With r2SCAN meta-GGA, we obtain for an In atom (bonded to 5 O; 3.86 Å from the defect) at interstitial H (charge -1; as a hydroxyl; nearest metals Ga at 2.4 Å, Zn at 2.5 Å, In at 3.1 Å, Ga at 3.4 Å and Zn at 3.6 Å) in low-density a-InGaZnO4 (ρ = 5.53 g/cm³) (remark: not checked against measurements; a learned potential made the glass; metals trap two of the electrons, and in HSE06 such forms are almost never as stable as charge +1; includes a lasting rearrangement of the glass; without the cell's charged background, about 0.2 eV higher per unit of positive charge; with the core hole its sign may differ) an initial-state ΔBE(In 1s) vs. the In mean in the defect-free film of -0.45 eV and an In 1s binding energy shift without final-state effects, relative to the same atom in the absence of the defect of -0.24 eV.